Simulation summary

PBEsol predicts that layered hexagonal (held flat) BeO with Zn on 50% of the cation sites (stress-free, one quasi-random Be24Zn24O48 cell) (remark: not checked against measurements) has an energy referenced to the wurtzite polymorph of 242.1 meV per formula unit.
r2SCAN gives an In atom (bonded to 6 O; 2.53 Å from the defect) at interstitial H (charge -1; as a hydroxyl; nearest metals Ga at 2.4 Å, In at 2.5 Å, In at 2.8 Å, In at 3.0 Å and In at 3.6 Å) in amorphous In-Ga-Zn oxide (In:Ga:Zn = 3:2:1) (remark: not checked against measurements; a learned potential made the glass; it may ionize in a larger cell; metals trap two of the electrons, and in HSE06 such forms are almost never as stable as charge +1; without the cell's charged background, about 0.2 eV higher per unit of positive charge; with the core hole its sign may differ) an In 1s BE shift (initial state only) vs. mean In BE of the defect-free film of 0.23 eV and a defect-induced initial-state shift in the In 1s binding energy of the same atom of 0.20 eV.
r2SCAN predicts that a complex of a N vacancy and Be substituting for Ga in wurtzite GaN (P63mc, #186) (spin-polarized, total moment 1 μB at charge state +1 and 0 μB at charge state 0) (remark: one charge is never the lowest (negative U); such energies were too low in their lab check) has an Eem for electron capture at q = +1 (vertical, if radiative) of 1.09 eV and an optical ionization energy (vertical) for hole detrapping from charge +1 of 1.27 eV.
r2SCAN gives K on Ti's site in amorphous TiB2 (mean over sites) (remark: a learned potential made the glass) a net atomic charge of K from Bader analysis of 0.56 e, a QTAIM atomic volume of K of 13.1 Å³, a magnetic moment of K of 0 μB and a nearest-neighbor distance of K of 2.47 Å.
one-shot HSE06 on r2SCAN+rVV10 orbitals and geometries predicts that an antipolar o-Hf0.5Zr0.5O2 (011) film (Pbca, freestanding, 8 cation layers thick) (cations ordered in alternating Hf and Zr planes, 3 H2O added to each face of the 73 Å² surface cell, Miller indices for a 10.0 × 5.2 × 5.1 Å cell) (remark: not checked against measurements; sensitive to the arrangement of H; the k-mesh can miss a band edge) has a higher of the two faces' vacuum levels minus the valence band edge energy of 7.56 eV, a depth of the valence band maximum below the lower of the two surface vacuum levels of 7.44 eV, an electron affinity of the surface with the higher vacuum level of 1.90 eV, an electron affinity χ at the face with the lower vacuum level of 1.79 eV and a theoretical bandgap (counting any surface states) of 5.7 eV.
r2SCAN predicts that an O atom (bonded to 4 In; 2.72 Å from the defect) at interstitial H (charge -1; as a hydroxyl; nearest metals Zn at 2.2 Å, In at 2.4 Å, In at 2.6 Å, Zn at 2.7 Å and Zn at 2.8 Å) in amorphous In-Ga-Zn oxide (In:Ga:Zn = 2:1:3) (remark: not checked against measurements; a learned potential made the glass; it may ionize in a larger cell; metals trap two of the electrons, and in HSE06 such forms are almost never as stable as charge +1; without the cell's charged background, about 0.2 eV higher per unit of positive charge; with the core hole its sign may differ) has an O 1s BE shift (initial state only) vs. mean O BE of the defect-free film of -0.24 eV and a defect-induced initial-state shift in the O 1s binding energy of the same atom of 0.15 eV.
r2SCAN+rVV10 predicts that a surface Co atom (bonded to 9 Co, and to S of the adsorbate; 0.1 Å above the adsorbate-free surface's top heavy atom; one of 2 alike) beside intact adsorbed H2S on bare (0001)-oriented cobalt surface (adsorbed at a surface density of 1.19 × 10¹⁴ per cm²) (remark: at best metastable, as a reacted form is lower) has a Co-Co bond length (min) of 2.43 Å, a maximum bond distance r_max(Co–Co) of 2.54 Å and a d(Co–S_ads) of 2.21 Å.
r2SCAN predicts that Mg migration by the vacancy mechanism in Ti5Si3 (P63/mcm) (on Ti's site, paired with a vacancy of Ti) (remark: not checked against measurements; a structure wasn't relaxed in its final electronic state) has a solute–vacancy binding energy (positive = attractive) of 0.19 eV.
PBEsol on HSE06 geometries predicts that Cr substituting for Ti in anatase TiO2 (charge -1, spin 3/2, about D2d symmetry, nucleus: O with 2 Ti at 1.87 to 1.95 Å and 1 Cr at 1.97 Å, 1.97 Å from the atom with the most spin, mean of 4 alike) has an a_iso(¹⁷O) of 1.74 MHz, a uniaxial hyperfine constant b of the oxygen-17 nucleus (A∥ = a + 2b) of 0.95 MHz, an oxygen-17 quadrupole coupling constant (QCC) of -1.74 MHz and a spin-up minus spin-down electron count in the atom's Voronoi cell of 0.021 electrons.
r2SCAN+rVV10 gives the band of the skeletal bend at C bonded to two C, O and Ru (mixed with the skeletal bend at CH bonded to two C and Ru; the highest in wavenumber of 4 such; one mode per cell) at the reacting site after the step Cu(acac)2 → Cu(acac)* + acac* on Ru(0001) with no preadsorbed species (in-plane cell area of 1.0 nm²) (remark: the product may have lower forms) a proportion of the band due to the named motion of 39 %.
binary-encounter-Bethe (BEB) theory on G0W0 levels//ωB97X-D3(BJ) gives gaseous CoCp(OH2) (name: aqua(cyclopentadienyl)cobalt) (remark: not checked against measurements) an electron-impact TICS at 50 eV of 19.5 Å², an electron-impact TICS at 70 eV of 20.8 Å², an electron-impact TICS at 100 eV of 20.6 Å², an electron-impact TICS at 200 eV of 17.2 Å², an electron-impact TICS at 500 eV of 10.7 Å² and an electron-impact TICS at 1000 eV of 6.67 Å².
PBEsol on HSE06 geometries gives Sc substituting for Al in α-Al2O3 (R-3c, #167) (charge +1, spin 1/2, about C1 symmetry, nucleus: O with 4 Al at 1.89 to 2.07 Å, 2.39 Å from the atom with the most spin) an a_iso(¹⁷O) of -17.1 MHz, a uniaxial hyperfine constant b of the oxygen-17 nucleus (A∥ = a + 2b) of -38.7 MHz, an oxygen-17 quadrupole coupling constant (QCC) of -2.22 MHz and a spin-up minus spin-down electron count in the atom's Voronoi cell of 0.242 electrons.